Computed values

According to r2SCAN+rVV10 shifted to the HSE06 gap, antifluorite K2Po has a refractive index in the long-wavelength limit of 1.98, a high-frequency dielectric constant ε_∞ of 3.92, a refractive index n (λ = 589 nm) of 2.18, a photon energy at which the direct absorption coefficient reaches 1 μm⁻¹ of 2.41 eV, a theoretical onset–gap separation (E_onset − E_gap) of 0.05 eV and a photon energy at which the direct absorption coefficient reaches 10 μm⁻¹ of 3.15 eV.